HSE06 predicts that TaCuAl [Imma] has a density of states within about 0.2 eV of the Fermi energy of 0.393 states/eV per atom.
HSE06 predicts that scandium gallium aluminum nitride (Sc2GaAlN4) [P3m1, trigonal] has a calculated band gap of 3.94 eV.